First-principles data

When tetragonal calcium titanate perovskite (-1.5% isotropic strain within the (001) plane) is calculated with r²SCAN, the energy relative to the unstrained cell is 5.759 meV/atom and the mean in-plane stress, positive in tension is -5.242 GPa.

We ran MACE-MPA-0 (machine-learned potential) on Ge3 Pb1 Si4 Y6 in #1 (-3% isotropic strain within the (001) plane) and found that its energy relative to the unstrained cell is 18.88 meV/atom and its mean in-plane stress, positive in tension is -4.608 GPa.

When Ba2 Bi1 Cu4 Sn3 in #115 (-1% isotropic strain within the (100) plane) is calculated with r²SCAN, the energy relative to the unstrained cell is 1.559 meV/atom and the mean in-plane stress, positive in tension is -1.032 GPa.

We ran rev-vdW-DF2 on Mo2 S5 Te3 W2 in #156 ([11-20] axis strained uniaxially by -2.4%) and found that its energy relative to the unstrained cell is 7.332 meV/atom and its uniaxial stress, positive in tension is -4.840 GPa.

We ran GGA-PBEsol on Cs2 K2 P1 Sb3 Zn4 in #8 ([001] axis strained uniaxially by +2.4%) and found that its energy relative to the unstrained cell is 3.769 meV/atom and its uniaxial stress, positive in tension is 1.626 GPa.

When cubic CaSiO3 perovskite in Pm-3m (-3% uniaxial strain along [001]) is calculated with PET-OMat-S (machine-learned potential), the energy relative to the unstrained cell is 7.205 meV/atom and the uniaxial stress, positive in tension is -8.407 GPa.

We ran GGA-PBEsol on Cd1 I3 Na1 in #148 (+1% isotropic strain within the (0001) plane) and found that its energy relative to the unstrained cell is 0.551 meV/atom and its mean in-plane stress, positive in tension is 0.304 GPa.

We ran r²SCAN on Hg3 S2 Se1 in #186 (+3% isotropic strain within the (0001) plane) and found that its energy relative to the unstrained cell is 12.96 meV/atom and its mean in-plane stress, positive in tension is 2.524 GPa.

When Ca6 Li1 N3 Na2 Se3 in #12 (+1.5% isotropic strain within the (100) plane) is calculated with PET-MAD-S 1.6+D3(BJ) (machine-learned potential), the energy relative to the unstrained cell is 3.682 meV/atom and the mean in-plane stress, positive in tension is 1.971 GPa.

When B3 zinc oxide ([110], [001] shear strain component = +1.12%) is calculated with PET-MAD-S 1.6 (machine-learned potential), the energy relative to the unstrained cell is 0.358 meV/atom and the shear stress is 0.816 GPa.

We ran GFN1-xTB (tight binding) on Sn9Si7 in P3m1 (-1.5% biaxial strain in the (0001) plane) and found that its energy relative to the unstrained cell is 3.288 meV/atom and its mean in-plane stress, positive in tension is -1.038 GPa.

We ran MACE-MPA-0 (machine-learned potential) on B1 cadmium selenide (uniaxial [001] strain of +1.5%, laterally clamped) and found that its energy relative to the unstrained cell is 1.448 meV/atom and its uniaxial stress, positive in tension is 1.252 GPa.

We ran MACE-MPA-0 (machine-learned potential) on La2NiO4 in I4/mmm (+2% biaxial strain in the (001) plane) and found that its energy relative to the unstrained cell is 7.126 meV/atom and its mean in-plane stress, positive in tension is 4.065 GPa.

When BaSrBi4O12 in C2/m (-1.6% biaxial strain in the (001) plane) is calculated with r²SCAN, the energy relative to the unstrained cell is 2.953 meV/atom and the mean in-plane stress, positive in tension is -1.591 GPa.

When Pd2 Pt1 Tl1 in #123 (-0.8% isotropic strain within the (001) plane) is calculated with PET-OMAD-S (machine-learned potential), the energy relative to the unstrained cell is 1.011 meV/atom and the mean in-plane stress, positive in tension is -1.270 GPa.

We ran PET-OMAD-S (machine-learned potential) on P4 Sb1 Y5 in #166 (-3% isotropic strain within the (10-10) plane) and found that its energy relative to the unstrained cell is 21.04 meV/atom and its mean in-plane stress, positive in tension is -4.960 GPa.